## InGaZnO4 in a low-density amorphous state at 5.24 g/cm³, Ga atom (bonded to 4 O at 1.80 to 1.89 Å) (the higher in coupling of 2 such), undefected host, quenched structure no. 2
DFT (r2SCAN) results
remark: such values missed their lab check; a learned potential made the glass
C_Q(⁷¹Ga): 28.2 MHz
EFG tensor asymmetry: 0.67

## a-In–Ga–Zn–O with cation ratio In:Ga:Zn = 1:3:2, Ga atom (neighbours O at 1.84, 1.89, 2.03 and 2.13 Å; H at 1.62 Å; nearest metal Zn at 2.83 Å; 1.62 Å from the defect) at an O vacancy holding one H (charge +1; as H on metal; the missing O was bonded to 3 Ga and 1 Zn; nearest metals Ga at 1.8 Å, Ga at 2.2 Å, Ga at 2.3 Å, Zn at 2.3 Å and Ga at 2.9 Å)
DFT (r2SCAN) results
remark: such values missed their lab check; a learned potential made the glass; the sign means little, as η is near 1
C_Q(⁷¹Ga): 20.9 MHz
EFG tensor asymmetry: 0.94